Simulation summary

Ga4AsSb3 (P-4m2) / PET-MAD-S 1.6 (machine-learned potential) / volume: 27.3 Å³/atom
Ba2Ta2O7 (Imma), +1.5% biaxial strain in the (010) plane / PBE / energy relative to the unstrained cell: 4.548 meV/atom / mean in-plane stress, positive in tension: 3.365 GPa
t-ZrO2, -2.4% biaxial strain in the (110) plane / PBE / energy relative to the unstrained cell: 17.10 meV/atom / mean in-plane stress, positive in tension: -10.16 GPa
orthorhombic ordered Mg0.375Zn0.625O (Amm2, no. 38) / vdW-DF2 / energy relative to the C2 order: 2.530 meV/atom
trigonal ordered CdS0.875Se0.125 (P3m1, no. 156), +4.5% uniaxial strain along [1-100] / LDA / lattice constant a: 4.218 Å / lattice constant c: 26.45 Å / density: 5.071 g/cm³ / mean distance to the nearest neighbour: 2.510 Å / shortest distance from S to its first shell of neighbours: 2.497 Å / longest distance from S to its first shell of neighbours: 2.525 Å
tetragonal NbZrO4 (P4/mmm, no. 123) / PBE / density of states within about 0.2 eV of the Fermi level: 0.757 states/eV per atom
trigonal PtSnS3Se (P3m1, no. 156), -0.8% biaxial strain in the (0001) plane / HSE06@PBE / computed band gap: 1.27 eV
rhombohedral ordered YSc0.5Al0.5N2 (R-3m, no. 166) / MACE-MPA-0 (machine-learned potential) / volume: 12.3 Å³/atom
HfTi3O8 (P2), -2% uniaxial strain along [001] / MACE-MPA-0 (machine-learned potential) / energy relative to the unstrained cell: 3.267 meV/atom / uniaxial stress, positive in tension: -4.706 GPa
orthorhombic Nb3TiO8 (Immm, no. 71), -3% biaxial strain in the (001) plane / PBEsol / density of states within about 0.4 eV of the Fermi level: 0.406 states/eV per atom / energy relative to the unstrained cell: 37.43 meV/atom / mean in-plane stress, positive in tension: -18.72 GPa
Bi2PCl2I, sheet / HSE06 / computed band gap: 1.90 eV
orthorhombic Zr2Sr2P3Cl3 (Amm2, no. 38), at 1 GPa / PBE / longest distance from P to its first shell of neighbours: 2.561 Å / change in volume: -3.540 %